Computed values

crystal & space group & case & theory & remark & result \\
\hline
freestanding HfO$_2$ membrane with (110) faces and 6 cation layers, derived from the tetragonal P42/nmc polymorph & - & indexed on a 3.6 × 3.6 × 5.2 Å cell, with 2 NH3 taken up on each face per 26 Å² cell & one-shot HSE06 on r2SCAN+rVV10 orbitals and geometries & not checked against measurements; it may have no barrier to the lower form; sensitive to the arrangement of H; only metastable; the k-mesh can miss a band edge & ionisation energy (mean of both faces) 5.54 eV; electron affinity (mean of both faces) 0.53 eV; calculated band gap (counting any surface states) 5.01 eV \\
rutile SnO2 & P42/mnm & In on Sn's site, charge 0, spin 1/2, about Cs symmetry, nucleus: Sn with 6 O at 2.01 to 2.17 Å, 2.17 Å from the atom with the most spin & hybrid DFT (HSE06) & the isotropic part lacks core polarization & principal ¹¹⁹Sn hyperfine value (smallest in size) 93.4 MHz; principal ¹¹⁹Sn hyperfine value (middle in size) 100 MHz; principal ¹¹⁹Sn hyperfine value (largest in size) 113 MHz \\
β-N$_4$Si$_3$ & - & V$_{\mathrm{Si}}$–H$_{\mathrm{i}}$, net spin 0 μB at charge +1 and 1 μB at charge 0, in a metastable form at charge 0 & HISS & the same atoms are lower as another defect & mass-weighted displacement ΔQ between the charge states (+1/0) 1.63 amu^½ Å; largest displacement of an atom between the charge states (+1/0) 0.31 Å \\
non-crystalline In–Ga–Zn oxide with [In]:[Ga]:[Zn] = 3:1:1 & - & O atom (neighbours Zn at 1.91 Å (which has 4 O), In at 2.04 Å (4 O), In at 2.11 Å (5 O); 2.33 Å from the defect) at an O vacancy (charge 0; the missing O was bonded to 2 In and 2 Zn; nearest metals Zn at 1.5 Å, In at 1.9 Å, In at 2.3 Å, Zn at 2.3 Å and Zn at 3.5 Å) & LAK ΔSCF on r2SCAN geometries & not checked against measurements; a learned potential made the glass; it may ionize in a larger cell & core-level O 1s binding-energy shift (relative to its element's mean in the defect-free film) 0.13 eV \\
4H-CSi & - & C$_{\mathrm{Si}}$–Si$_{\mathrm{C}}$, 4H polytype, charge +1, Cs symmetry, atom: the defect's Si, with 1 C and 3 Si as neighbours & DFT (r2SCAN) & - & single-atom (Einstein) wavenumber (stiffest axis, with all other atoms held) 530 cm-1; single-atom (Einstein) wavenumber (middle axis, with all other atoms held) 466 cm-1; single-atom (Einstein) wavenumber (softest axis, with all other atoms held) 371 cm-1 \\
amorphous In-Ga-Zn oxide (In:Ga:Zn = 3:2:1) & - & Ga atom (bonded to 4 O; 3.69 Å from the defect) at interstitial H (charge -1; as a hydroxyl; nearest metals In at 2.6 Å, Zn at 2.6 Å, In at 2.7 Å, Ga at 2.8 Å and Ga at 3.0 Å) & DFT (r2SCAN) & not checked against measurements; a learned potential made the glass; it may ionize in a larger cell; metals trap two of the electrons, and in HSE06 such forms are almost never as stable as charge +1; without the cell's charged background, about 0.2 eV higher per unit of positive charge; with the core hole its sign may differ & initial-state Ga 1s binding-energy shift (relative to its element's mean in the defect-free film) -0.08 eV; initial-state Ga 1s binding-energy shift (relative to the same atom without the defect) -0.01 eV \\
reactant complex (RC) for the abstraction Al(CH$_3$)$_3$(g) + O(g) → Al(CH$_2$)(CH$_3$)$_2$(g) + OH(g) & - & triplet & PBE0-D3(BJ)//ωB97X-D3(BJ) & not checked against measurements & enthalpy at 298 K relative to the separated reactants -163.0 kJ/mol \\
Zr-O bond breaking by H$_3$PO$_4$(aq) in ZrO$_2$ modeled as a Zr(OH)$_2$F-OZr(OH)$_3$ cluster & - & 3 further explicit waters, etchant at 1 mol/L, a path on which the metal first binds the new group & PBE0-D3(BJ)/SMD//B3LYP-D4 & this method missed its lab check; the change with temperature is unreliable; the metal has fewer neighbors than in many solids, so may react far more easily than its film; the metal may hold too few waters; ωB97M-V's barriers on metals are below measured ones; forms with a further bridge, which can be much lower, were left out & log10 of the Eyring rate per bond in s⁻¹ (80 °C, 1 mol/L of etchant) 6.2; log10 of the Eyring rate per bond in s⁻¹ (160 °C, 1 mol/L of etchant) 7.4 \\
gaseous HfCl3(OEt) & - & name: trichloro(ethoxo)hafnium & binary-encounter-Bethe (BEB) theory on G0W0 levels//ωB97X-D3(BJ) & not checked against measurements & total electron-impact ionization cross section at 100 eV 20.7 Å²; total electron-impact ionization cross section at 200 eV 16.3 Å²; total electron-impact ionization cross section at 500 eV 9.52 Å²; total electron-impact ionization cross section at 1000 eV 5.75 Å² \\
reaction Rh(EtCp)(chd)* → Rh(chd)* + (EtCp)* on Rh(211) precovered with 1.1 (EtCp) per nm² & - & 1.78 nm² cell, chd: 1,3-cyclohexadiene & r2SCAN+rVV10//rev-vdW-DF2 & the same calculation in rev-vdW-DF2 missed its lab check on clean surfaces' barriers; DFT didn't follow the whole path; the slab's lower magnetic state isn't used & energy of the transition state relative to the gas-phase reactant -3.72 eV \\
a-InGaO (In:Ga = 3:1) & - & O atom (neighbours In at 2.06 Å (which has 6 O), In at 2.11 Å (6 O), In at 2.20 Å (6 O), In at 2.27 Å (5 O)), defect-free, quenched sample 5, 1 eV broadening, energy scale calibrated to ZnO's measured peak & r2SCAN with a full core hole & such values missed their lab check; a learned potential made the glass & onset of the O K-edge absorption (where the cross-section reaches 0.25 Mb) 532.03 eV; centroid of the O K-edge absorption (over 528 to 548 eV) 538.35 eV; peak energy of the O K-edge absorption (1st of 2 peaks) 534.0 eV; peak energy of the O K-edge absorption (2nd of 2 peaks) 537.0 eV \\
reaction Cu(dmap)2* → Cu(dmap)* + dmap* on Al-terminated θ-CuAl2(001) precovered with 16.4 H per nm² & - & 1.83 nm² cell, dmap: 1-dimethylamino-2-propoxide & harmonic transition-state theory on optB88-vdW//rev-vdW-DF2 & the same calculation in rev-vdW-DF2 missed its lab check on clean surfaces' barriers; the surface itself rearranges; a bond is so stretched that an adsorbate may be little more than its pieces; the layer rearranges into a higher form than its reference, and a lower one may exist; an adsorbed state may be short-lived; it may split as it lands; may include a further rebuilding of the surface; may be too fast, as any rise to the separated fragments isn't counted & log10 of the forward rate constant in s⁻¹ (200 °C) 13.0; log10 of the forward rate constant in s⁻¹ (300 °C) 13.0; log10 of the forward rate constant in s⁻¹ (400 °C) 13.0 \\
AsH$_3$ adsorption complex on clean Cu(100) & - & coverage 0.99 per nm², intact & r2SCAN+rVV10 & - & shortest bond from adsorbate As to surface Cu 2.37 Å; largest change in As-H bond length on adsorption -0.006 Å \\
amorphous In-Zn oxide (In:Zn = 1:5) & - & O atom (of a hydroxyl; neighbours Zn at 1.97 Å (which has 4 O), Zn at 2.01 Å (4 O), Zn at 2.06 Å (4 O); H at 1.006 Å; 1.01 Å from the defect) at interstitial H (charge +1; as a hydroxyl; nearest metals Zn at 2.2 Å, Zn at 2.3 Å, Zn at 2.4 Å, Zn at 2.5 Å and Zn at 2.6 Å), 1 eV broadening, energy scale calibrated to ZnO's measured peak & r2SCAN with half a core hole & such values missed their lab check; a learned potential made the glass & onset of the O K-edge absorption (where the cross-section reaches 0.25 Mb) 534.28 eV; centroid of the O K-edge absorption (over 528 to 548 eV) 540.20 eV; peak energy of the O K-edge absorption (1st of 2 peaks) 538.6 eV; peak energy of the O K-edge absorption (2nd of 2 peaks) 541.7 eV \\
Si & - & defect pair of substitutional Au and vanadium in an interstitial position, net spin 2 μB at charge +2 and 1 μB at charge +1 & HISS + one-dimensional multiphonon theory with HSE06 coupling & may be a broken-symmetry spin state; such values missed their lab check badly, and real capture can be far faster & direct multiphonon capture cross-section at 300 K (hole capture at charge +1) 5.6e-16 cm² \\
non-crystalline In–Ga–Zn oxide with [In]:[Ga]:[Zn] = 2:1:1 & - & In atom (bonded to 5 O; 3.92 Å from the defect) at an O vacancy (charge 0; the missing O was bonded to 1 In and 2 Ga; nearest metals Ga at 1.1 Å, Ga at 1.7 Å, In at 2.6 Å, In at 3.0 Å and Zn at 3.3 Å) & HSE06 on r2SCAN geometries & such values missed their lab check, which had only other elements; a learned potential made the glass & quadrupole coupling C_Q of ¹¹⁵In -82 MHz \\
O-atom transfer IrH(PF$_3$)$_3$(g) + N$_2$O(g) → IrH(O)(PF$_3$)$_3$(g) + N$_2$(g) & - & - & PBE0-D3(BJ)//ωB97X-D3(BJ) & the same calculation in ωB97M-V missed its lab check on activation energies; strong spin-orbit coupling is left out; a far lower saddle may exist & transition-state enthalpy at 298 K (relative to the separated reactants, triplet path, step 1 of 2) 221.1 kJ/mol \\
3R-MoS$_2$ & - & Sr$_{\mathrm{Mo}}$ & r2SCAN+rVV10 & - & distance from the Sr atom to its nearest neighbour, S (charge -1) 2.68 Å; displacement of the Sr atom from the lattice site (charge -1) 0.06 Å; distance from the Sr atom to its nearest neighbour, S (charge -2) 2.67 Å; displacement of the Sr atom from the lattice site (charge -2) 0.03 Å \\
an O vacancy holding one H in amorphous In-Si oxide (In:Si = 14:1) & - & - & DFT (r2SCAN) & a learned potential made the glass; not checked against measurements & standard deviation over sites of the reaction energy per H of filling the vacancy from H2 gas (charge +2 when empty and +1 when filled, Fermi level at the conduction band minimum) 0.27 eV \\
alpha-quartz SiO2 & P3221 & C on O's site next to interstitial Li, net spin 1 μB at charge +2 and 2 μB at charge +1, in a metastable form at charge +1 & DFT (r2SCAN) & one charge is never the lowest (negative U); the pair isn't bound at some charges; this method missed its lab check & transition level above valence band (+2/+1) 2.87 eV; transition level below conduction band (+2/+1) 3.74 eV \\
XeF2 adsorbed on hydroxylated bixbyite In2O3(111), with 3.4 bridging OH per nm² & - & coverage 0.56 per nm², intact & RPBE-D3//r2SCAN+rVV10 & not checked against measurements; at best metastable, as a reacted form is lower in r2SCAN+rVV10 & adsorption energy (negative if bound) -0.49 eV \\
bare m-ZrO$_2$(001) surface & - & ordered monolayer of the carboxylic acid C13H26O2 (R-COOH → RCOO* + H*, R = dodecyl, H* on a surface anion), 3.73 molecules per nm², 1 per cell & rev-vdW-DF2 & not checked against measurements; the surface may rebuild to a lower form; includes a rearrangement of the surface & reaction energy per molecule (from the uncoated surface and the gas, negative if favourable) -3.14 eV; reaction energy per area (from the uncoated surface and the gas, negative if favourable) -11.7 eV/nm² \\
the reaction MoBr4* + Al* → MoBr3* + AlBr* on Mo(110) precovered with 14.3 Al per nm² & - & 1.12 nm² cell & harmonic transition-state theory on RPBE//rev-vdW-DF2 & it may split as it lands; may be too fast, as any rise to the separated fragments isn't counted & log10 of the forward rate constant in s⁻¹ (200 °C, per site at unit coverages) 9.6; log10 of the forward rate constant in s⁻¹ (300 °C, per site at unit coverages) 10.2; log10 of the forward rate constant in s⁻¹ (400 °C, per site at unit coverages) 10.6 \\
interstitial P atom beneath the TaSi$_2$(10$\bar{1}$2) surface with Si termination & - & 1.0 P atoms/nm², most stable site 2.15 to 4.3 Å deep & rev-vdW-DF2 & this method missed its lab check on pure metals; metastable, as a structure with a displaced host atom lies over 1 eV lower & absorption energy (P taken from gaseous PH3 minus 3/2 H2, negative if exothermic) 3.59 eV; energy relative to P on the surface 5.06 eV \\
OH-terminated amorphous InGaZnO$_4$ (6.9 OH nm⁻²) & - & band of the C-C stretch of CH3 bonded to C (mixed with the O-C stretch of CH bonded to two C and O; the lower in wavenumber of 2 such; one mode per cell) at the reacting site before the step O-AlMe(OiPr)* + H2O → O-Al(OH)(OiPr)* + CH4 (earlier: AlMe2(OiPr) monomer binds at O-H and loses Me as CH4), 1.2 nm² cell & DFT (PBEsol) & one small patch, and a learned potential made the glass & mean length of the stretching bonds 1.515 Å \\
wurtzite GaN & P63mc & Be on Ga's site next to interstitial F, charge 0, atom: N with 1 F at 1.54 Å and 3 Ga at 1.94 to 2.00 Å, 1.5 Å from the defect & HSE06 ΔSCF on r2SCAN geometries & such values missed their lab check & core-level N 1s binding-energy shift (relative to the perfect crystal) 2.35 eV \\
Zn substituting for Ir at the Σ3 (111)[1$\bar{1}$0] symmetric tilt grain boundary in IrAl with the CsCl structure & - & one solute atom per 0.62 nm² & DFT (PBEsol) & not checked against measurements & segregation energy from a substitutional site in bulk IrAl (negative if bound) (most stable site) -1.16 eV \\
SiI3 adsorbed on Ni/Si-terminated NiSi(010) (axes b < a < c) & - & - & optB88-vdW//rev-vdW-DF2 & the same calculation in rev-vdW-DF2 missed its lab check; an adsorbate has partly split; some starts fell apart, so it may be short-lived & formation energy (against HI(g), SiH4(g) and H2(g)) -4.08 eV \\
transition state for O diffusion into Si-terminated ZrSi$_2$(021) & - & axes c < a < b, the most weakly bound atom of an adsorbed layer of 9.8 O atoms/nm² (6 per cell), with the others left on the surface, between its most stable site on the surface and that up to 2.58 Å deep & rev-vdW-DF2 & magnetic, but relaxed without spin & largest displacement of a host atom (in the cell, from all its O atoms together) 1.50 Å; strain energy of the host lattice (in the cell, from all its O atoms together) 3.31 eV \\
α-Al$_2$O$_3$ & - & F$_{\mathrm{O}}$–Zr$_{\mathrm{Al}}$, charge +1, spin 1/2, about C1 symmetry, nucleus: O with 3 Al at 1.84 to 1.95 Å and 1 Zr at 2.08 Å, 2.08 Å from the atom with the most spin & DD-PBE0 on HSE06 geometries & - & isotropic ¹⁷O hyperfine coupling a -0.24 MHz; axial ¹⁷O hyperfine coupling b (A∥ = a + 2b) -4.42 MHz; quadrupole coupling eQVzz/h of ¹⁷O -2.46 MHz; net spin on the atom (in its Voronoi cell) 0.048 electrons \\
beta-Ga2O3 & C2/m & Be on Ga's site next to Zn on Ga's site, in its lowest form at each charge & DFT (r2SCAN) & the pair may not be bound; not checked against measurements & relaxation volume (charge -2, Fermi level at the valence band top) -2.3 Å³; relaxation volume (charge -2, Fermi level at the conduction band bottom) -16.8 Å³; slope of the formation energy with tensile biaxial strain in the (001) plane (charge -2, Fermi level at the valence band top) 23 meV/%; slope of the formation energy with tensile strain under uniaxial stress along [100] (charge -2, Fermi level at the valence band top) -12 meV/% \\
zinc-blende ZnS & F-43m & interstitial N & DD-RSH-CAM & a lower state may be missing; this method missed its lab check & highest stable charge 1 e; lowest stable charge -1 e \\